Calculated properties

According to r2SCAN, Ta3SiO6 [R-3m] has a density of 7.98 g/cm³, a decomposition energy (negative if stable) of 115 meV/atom and an energy of cohesion of 7.16 eV/atom.
At the r2SCAN level, FeBe<sub>4</sub> [No. 87] shows a density of 3.67 g/cm³, a decomposition energy (negative if stable) of 91 meV/atom, an energy of cohesion of 4.02 eV/atom and a total DOS at the Fermi energy of 0.16 per eV per atom.
According to r2SCAN, Sr<sub>2</sub>Se<sub>7</sub>O<sub>16</sub> [No. 1] has a density of 3.79 g/cm³, a decomposition energy (negative if stable) of 40 meV/atom and an energy of cohesion of 3.90 eV/atom.
At the r2SCAN+D4 level, Pt<sub>5</sub>Te<sub>6</sub> [No. 166] shows a density of 11.16 g/cm³, a decomposition energy (negative if stable) of 1 meV/atom and a total DOS at the Fermi energy of 0.33 per eV per atom.